Task: estimate the r²SCAN+rVV10 result for a free-standing (001) film of 6 cation layers cut from polar orthorhombic (Pca21) HfO2 (polar axis c, 1×2 cell, with 2 × (OH⁻ added on the positive face and H⁺ added on the negative face), doped with 1 Ba for Hf and 1 O vacancy per 52 Å² cell, dopants in the middle layers) (remark: not checked against measurements; the doped film is only metastable; includes a lasting rearrangement of the host).
Answer: solution energy (taking up rock-salt BaO and giving off monoclinic HfO2) 0.643 eV per Ba